Simulation summary

PBE0-D3(BJ)//ωB97X-D3(BJ) predicts that the gas-phase ion-pair formation e⁻ + Ir(acac)(cod) → Ir(cod)⁺ + acac⁻ + e⁻ (acac: acetylacetonato, cod: 1,5-cyclooctadiene) (remark: not checked against measurements) has a thermochemical threshold at 0 K of 8.16 eV. B2GP-PLYP-D3(BJ)//ωB97X-D3(BJ) gives the gas-phase dissociative electron attachment e⁻ + MoMe(CO)2 → Mo(CO)2⁻ + CH3 (remark: not checked against measurements) a thermochemical threshold at 0 K of 1.22 eV. PBE0-D3(BJ)//ωB97X-D3(BJ) gives the gas-phase dissociative electron attachment e⁻ + Ti(NMe2)2(OH) → Ti(NMe2)2⁻ + OH (remark: not checked against measurements) a thermochemical threshold at 0 K of 4.85 eV. PBE0-D3(BJ)//ωB97X-D3(BJ) gives the gas-phase ion-pair formation e⁻ + CH2NH2 → CH2=NH⁺ + H⁻ + e⁻ (parent molecule: aminomethyl radical) (remark: not checked against measurements) a thermochemical threshold at 0 K of 10.86 eV. ωB97M-V//ωB97X-D3(BJ) gives the gas-phase dissociative electron attachment e⁻ + Hf(OiPr)4 → Hf(OiPr)3⁻ + OiPr (remark: not checked against measurements) a thermochemical threshold at 0 K of 4.88 eV. PBE0-D3(BJ)//ωB97X-D3(BJ) gives the gas-phase dissociative ionization e⁻ + Ni(MeCp)F → Ni(MeCp)⁺ + F + 2 e⁻ (remark: not checked against measurements; a ground state's spin is unsure) a thermochemical threshold at 0 K of 11.77 eV. r2SCAN-D4//ωB97X-D3(BJ) predicts that the gas-phase ion-pair formation e⁻ + NHMe → CH2=NH⁺ + H⁻ + e⁻ (parent molecule: methylaminyl radical) (remark: not checked against measurements) has a thermochemical threshold at 0 K of 10.46 eV. B2GP-PLYP-D3(BJ)//ωB97X-D3(BJ) gives the PH2⁺ + NCO + 2e⁻ channel in electron ionization of gas-phase PH2(NCO) (remark: not checked against measurements) a thermochemical threshold at 0 K of 13.42 eV. PBE0-D3(BJ)//ωB97X-D3(BJ) gives the gas-phase dissociative ionization e⁻ + Fe(CO)3(PH3) → Fe(CO)2(PH3)⁺ + CO + 2 e⁻ (remark: not checked against measurements; a ground state's spin is unsure) a thermochemical threshold at 0 K of 7.84 eV. CCSD(T)//ωB97X-D3(BJ) predicts that the gas-phase ion-pair formation e⁻ + SrCp → Sr⁺ + Cp⁻ + e⁻ (remark: not checked against measurements) has a thermochemical threshold at 0 K of 6.85 eV. r2SCAN-D4//ωB97X-D3(BJ) predicts that the Br⁻ + SiClI2⁺ ion-pair channel of gas-phase SiClBrI2 under electron impact (remark: not checked against measurements) has a thermochemical threshold at 0 K of 7.73 eV. CCSD(T)//ωB97X-D3(BJ) predicts that the gas-phase dissociative ionization e⁻ + HfCp(NH2) → HfCp + NH2⁺ + 2 e⁻ (remark: not checked against measurements; spin-contaminated) has a thermochemical threshold at 0 K of 15.50 eV.